Calculated properties

Task: estimate the HSE06@PBE result for Ga2AsN(010) surface (space group Cm) (10.7 Å thin film).
Answer: theoretical energy band gap 2.1 eV

Q: What does optB88-vdW give for Sn2CSi (space group P3m1)?
A: The density of states N(E) averaged over approximately E_F ± 0.4 eV is 0.183 states/eV per atom.

Task: estimate the vdW-DF result for ordered Ga0.5Al0.5N(11-20) surface (space group P3m1) (6.3 Å thin film).
Answer: theoretical energy band gap 2.4 eV

Q: What does EAM (force field) give for CoCu (space group C2/m)?
A: The lowest ω_opt(Γ) (< 0 if imaginary) is 121.9 cm-1.

Task: estimate the GFN1-xTB (tight binding) result for Si2CGe (space group R3m).
Answer: density of states N(E) averaged over approximately E_F ± 0.4 eV 0.122 states/eV per atom

Q: What does PET-OMat-S (machine-learned potential) give for Hf2ZrWO8 (space group P-4m2)?
A: The modulus of rigidity (Hill average) is 96.40 GPa, the Young's modulus (Voigt–Reuss–Hill average) is 246.7 GPa, the C11 is 382.4 GPa, the C12 is 212.3 GPa, the C13 is 60.27 GPa and the C33 is 302.2 GPa.

Q: What does DFT (PBE) give for ordered In0.5Ga0.5As0.5Sb0.5 (space group P3m1)?
A: The density of states N(E) averaged over approximately E_F ± 0.4 eV is 0.133 states/eV per atom.

Task: estimate the DFT (PBEsol) result for MnP-type NiSi(100) surface (7.7 Å thin film).
Answer: γ_surf 2.4 J m-2